compound, case, theory, result
one Se atom on free-standing monolayer 1H-MoS₂ with O in place of one S of the upper face, resting site of an atom coming from above, HSE06-D3(BJ) on r²SCAN+rVV10 geometries, theoretical E_LUMO − E_HOMO at Γ (81 sheet atoms per periodic cell) 1.97 eV
"one HCl molecule on free-standing monolayer h-BN with a ten-atom, two-ring pore whose 8 edge atoms are each terminated by one H", "the relaxed defect's two sides differ, and one is called the upper, in its physisorption well on the upper side on the way in", r²SCAN+rVV10, theoretical E_LUMO − E_HOMO at Γ (94 sheet atoms per periodic cell) 4.96 eV